Computed values

r²SCAN gives Na4Ag3Al10Si4 (space group I4/mmm) (spin-orbit: if heavy) a phonon-limited resistivity at 300 K along the best direction of 14.02 μΩ cm, a ratio of the highest to the lowest resistivity by direction of 72.59, a phonon-limited resistivity at 77 K by Ziman's formula in r2SCAN, with any correction for spin-orbit coupling of 2.97 μΩ cm, a rise of the phonon-limited resistivity with temperature at 300 K in r2SCAN, with any correction for spin-orbit coupling of 0.378 % per K, a Drude lifetime of the electrons at 300 K in r2SCAN, with any correction for spin-orbit coupling of 17.8 fs and a plasma energy in r2SCAN, with any correction for spin-orbit coupling of 3.63 eV.
r²SCAN predicts that Hf2O (space group Pnnm) has a phonon-limited resistivity at 300 K along the best direction of 20.79 μΩ cm, a ratio of the highest to the lowest resistivity by direction of 2.00, a phonon-limited resistivity at 77 K by Ziman's formula in r2SCAN of 3.76 μΩ cm, a rise of the phonon-limited resistivity with temperature at 300 K in r2SCAN of 0.381 % per K, a Drude lifetime of the electrons at 300 K in r2SCAN of 18.6 fs and a plasma energy in r2SCAN of 3.17 eV.
GGA-PBEsol gives FeNi9 (space group P4/m) a phonon-limited resistivity at 300 K along the best direction of 1.99 μΩ cm, a mean spin polarisation of a current that phonons alone scatter of 92 %, a size of the mean spin polarisation of a current that phonons alone scatter of 92 % and a largest spin polarisation along any direction of a current that phonons alone scatter of 93 %.
GGA-PBEsol gives Ni6Si2B (space group P-62m) a phonon-limited resistivity at 300 K along the best direction of 15.19 μΩ cm, a ratio of the highest to the lowest resistivity by direction of 2.08, a phonon-limited resistivity at 77 K by Ziman's formula of 3.85 μΩ cm, a rise of the phonon-limited resistivity with temperature at 300 K of 0.370 % per K, a Drude lifetime of the electrons at 300 K of 12.0 fs and a plasma energy in PBEsol of 4.19 eV.
r²SCAN predicts that Ti6Si2C (space group P-62m) has a phonon-limited resistivity at 300 K along the best direction of 8.32 μΩ cm, a ratio of the highest to the lowest resistivity by direction of 6.75, a phonon-limited resistivity at 77 K by Ziman's formula in r2SCAN of 1.30 μΩ cm, a rise of the phonon-limited resistivity with temperature at 300 K in r2SCAN of 0.428 % per K, a Drude lifetime of the electrons at 300 K in r2SCAN of 28.1 fs and a plasma energy in r2SCAN of 3.01 eV.
r²SCAN predicts that ScTiN2 (space group R-3m) (spin-orbit: if heavy) has a phonon-limited resistivity at 300 K along the best direction of 14.61 μΩ cm, a ratio of the highest to the lowest resistivity by direction of 1.07, a phonon-limited resistivity at 77 K by Ziman's formula in r2SCAN, with any correction for spin-orbit coupling of 0.74 μΩ cm, a rise of the phonon-limited resistivity with temperature at 300 K in r2SCAN, with any correction for spin-orbit coupling of 0.489 % per K, a Drude lifetime of the electrons at 300 K in r2SCAN, with any correction for spin-orbit coupling of 9.7 fs and a plasma energy in r2SCAN, with any correction for spin-orbit coupling of 5.74 eV.
GGA-PBEsol predicts that TaBeB (space group P63/mmc) has a phonon-limited resistivity at 300 K along the best direction of 9.56 μΩ cm, a ratio of the highest to the lowest resistivity by direction of 1.06, a phonon-limited resistivity at 77 K by Ziman's formula of 1.03 μΩ cm, a rise of the phonon-limited resistivity with temperature at 300 K of 0.459 % per K, a Drude lifetime of the electrons at 300 K of 58.4 fs and a plasma energy in PBEsol of 2.91 eV.